First-principles data

BaSn(BO₃)₂ (R3̄, No. 148) by DFT (r2SCAN) -> pressure coefficient of the highest zone-center phonon frequency 6.79 cm⁻¹ per GPa, mode Grüneisen parameter of the highest-frequency zone-center phonon 0.54, pressure shift rate dν/dP of the highest-wavenumber Raman band 6.99 cm⁻¹ per GPa, minimum Grüneisen parameter of zone-center modes above 50 cm⁻¹ -2.12, bulk modulus from hydrostatic compression 98 GPa, frequency of the highest optical mode at q = 0 neglecting LO–TO splitting 1240 1/cm